DFT results

Compound & Space group & System & Method & Remark & Diffusion activation energy at constant vacancy concentration [eV] \\
\hline
Mo2C & Pbcn & Pd migration by the vacancy mechanism, on Mo's site, paired with a vacancy of Mo, axes a < c < b & optB86b-vdW on r²SCAN geometries & the same calculation in r2SCAN missed its lab check & 2.42 \\
RuTi & Pm-3m & Pd migration by the vacancy mechanism, on Ru's site, paired with a vacancy of Ru & r2SCAN & this method missed its lab check; an upper bound & 3.94 \\
hexagonal VN & P-6m2 & vacancy-mediated Mo diffusion, on the V sublattice, in a pair with one V vacancy & optB86b-vdW on r²SCAN geometries & the same calculation in r2SCAN missed its lab check & 2.61 \\
MoSi2 & I4/mmm & Ir migration by the vacancy mechanism, starting from Ir on Si's site and a vacancy of Si, whose lowest pair has Ir moved to Mo's site & RPBE on r²SCAN geometries & the same calculation in r2SCAN missed its lab check; may not be converged with the cell's size; an upper bound & 0.07 \\
V2AlC & P63/mmc & Au migration by the vacancy mechanism, on Al's site, paired with a vacancy of Al & PBEsol on r²SCAN geometries & the same calculation in r2SCAN missed its lab check & 0.77 \\
cubic HfC & Fm-3m & vacancy-mediated Sn diffusion, substitutional on the C site, paired with V_C & PBEsol on r²SCAN geometries & the same calculation in r2SCAN missed its lab check & 3.29 \\
cubic NbC & Fm-3m & vacancy-mediated Ir diffusion, substitutional on the C site, paired with V_C & r2SCAN & this method missed its lab check & 2.73 \\